First-principles data

Compound, Space group, Case, Method, Result, experiment
Ir3Zn, P63/mmc, -, r2SCAN, mass per unit volume 18.91 g/cc; energy above the lowest-energy combination of other phases 190 meV atom⁻¹; cohesive energy E_c 5.62 eV/atom; electronic DOS g(E_F) 1.37 per eV per atom, -
Zn16AuSi15O48, P1, -, r2SCAN, mass per unit volume 4.51 g/cc; energy above the lowest-energy combination of other phases 68 meV atom⁻¹; cohesive energy E_c 5.23 eV/atom, -
orthorhombic intermetallic K3Hg8In3, Immm, -, r²SCAN+rVV10, mass per unit volume 8.86 g/cc; energy above the lowest-energy combination of other phases 10 meV atom⁻¹; cohesive energy E_c 1.41 eV/atom; electronic DOS g(E_F) 0.38 per eV per atom, -
orthorhombic Tb2SiO4Se, Pbcm, -, r2SCAN, mass per unit volume 7.16 g/cc; energy above the lowest-energy combination of other phases -28 meV atom⁻¹, -
monoclinic magnesium zinc nitride Mg8ZnN6, C2/m, -, r2SCAN, mass per unit volume 3.32 g/cc; energy above the lowest-energy combination of other phases 137 meV atom⁻¹; cohesive energy E_c 3.63 eV/atom, -
hexagonal intermetallic Th3MgBi5, P63/mcm, -, r²SCAN+rVV10, mass per unit volume 11.10 g/cc; energy above the lowest-energy combination of other phases 40 meV atom⁻¹; cohesive energy E_c 4.40 eV/atom; electronic DOS g(E_F) 0.42 per eV per atom, -
Ta4GeB, P4/mcc, -, r2SCAN, mass per unit volume 14.77 g/cc; energy above the lowest-energy combination of other phases 25 meV atom⁻¹; cohesive energy E_c 7.51 eV/atom; electronic DOS g(E_F) 0.35 per eV per atom, -
tetragonal intermetallic CaCuSn3, I4mm, -, r2SCAN, mass per unit volume 6.09 g/cc; energy above the lowest-energy combination of other phases 100 meV atom⁻¹; cohesive energy E_c 3.39 eV/atom; electronic DOS g(E_F) 0.27 per eV per atom, -
orthorhombic Cu2ZnSnSe2S2, Pmn21, -, r2SCAN, mass per unit volume 5.17 g/cc; energy above the lowest-energy combination of other phases 21 meV atom⁻¹; cohesive energy E_c 3.44 eV/atom, -
tetragonal ruthenium indium gallium antimonide RuIn7Ga8Sb16, I-42m, -, r²SCAN+rVV10, mass per unit volume 5.73 g/cc; energy above the lowest-energy combination of other phases 91 meV atom⁻¹; cohesive energy E_c 3.07 eV/atom, -
tetragonal Ni6GeSi, P4/mmm, -, r2SCAN, mass per unit volume 8.79 g/cc; energy above the lowest-energy combination of other phases 0 meV atom⁻¹; cohesive energy E_c 4.88 eV/atom; electronic DOS g(E_F) 0.48 per eV per atom, -
Ag2InBS4, I-4, -, r²SCAN+rVV10, mass per unit volume 4.89 g/cc; energy above the lowest-energy combination of other phases 13 meV atom⁻¹; cohesive energy E_c 3.89 eV/atom, -
cubic intermetallic Zr6ZnGa, Pm-3, -, r2SCAN, mass per unit volume 6.84 g/cc; energy above the lowest-energy combination of other phases 46 meV atom⁻¹; cohesive energy E_c 5.04 eV/atom; electronic DOS g(E_F) 0.38 per eV per atom, -
triclinic dicalcium diarsenate (Ca2As2O7), P-1, -, r2SCAN, mass per unit volume 3.83 g/cc; energy above the lowest-energy combination of other phases 16 meV atom⁻¹; cohesive energy E_c 4.97 eV/atom, -
In3GaO6, R-3, no spin, r2SCAN, mass per unit volume 6.94 g/cc; cohesive energy E_c 4.60 eV/atom, -
tetragonal yttrium silver silicide YAg6Si2, P4/mmm, -, r2SCAN, mass per unit volume 8.16 g/cc; energy above the lowest-energy combination of other phases 30 meV atom⁻¹; cohesive energy E_c 3.61 eV/atom; electronic DOS g(E_F) 0.30 per eV per atom, -
monoclinic CuAs2O6, C2/m, -, r²SCAN+U, mass per unit volume 5.75 g/cc, -
monoclinic AgInSeS, Cc, -, r²SCAN+rVV10, mass per unit volume 5.37 g/cc; energy above the lowest-energy combination of other phases 5 meV atom⁻¹; cohesive energy E_c 3.42 eV/atom, -
orthorhombic mercury beryllium sulfide Hg3BeS4, Pmn21, -, r²SCAN+rVV10, mass per unit volume 6.95 g/cc; energy above the lowest-energy combination of other phases 49 meV atom⁻¹; cohesive energy E_c 2.74 eV/atom, -
rhombohedral intermetallic ScFeCo2, R-3m, -, r2SCAN, mass per unit volume 6.69 g/cc; energy above the lowest-energy combination of other phases 41 meV atom⁻¹; cohesive energy E_c 4.75 eV/atom; electronic DOS g(E_F) 0.65 per eV per atom, -
monoclinic Ag2HgGeS4, Pc, -, r²SCAN+rVV10, mass per unit volume 5.63 g/cc; energy above the lowest-energy combination of other phases -6 meV atom⁻¹; cohesive energy E_c 3.22 eV/atom, Ag2HgGeS4 (orthorhombic): density = 5.629 g/cm³ (calculated from X-ray cell)
orthorhombic barium copper scandium selenide BaCuScSe3, Cmcm, -, r²SCAN+rVV10, mass per unit volume 5.62 g/cc; energy above the lowest-energy combination of other phases -57 meV atom⁻¹; cohesive energy E_c 4.85 eV/atom, -
Nb15AgB16, Cmm2, -, r2SCAN, mass per unit volume 7.59 g/cc; energy above the lowest-energy combination of other phases 105 meV atom⁻¹; cohesive energy E_c 6.92 eV/atom; electronic DOS g(E_F) 0.31 per eV per atom, -
hexagonal intermetallic ScMgIn, P63/mmc, -, r2SCAN, mass per unit volume 4.62 g/cc; energy above the lowest-energy combination of other phases -2 meV atom⁻¹; cohesive energy E_c 3.10 eV/atom; electronic DOS g(E_F) 0.20 per eV per atom, -